DFT results

compound	space group	functional	remark	alloy formation enthalpy from the Fd-3m parent compounds ZnGa2O4 and MnGa2O4 [meV/atom]
MnZnGa4O8	F-43m	BLYP	doubtful: it includes the strain energy of another functional's geometry	-0.836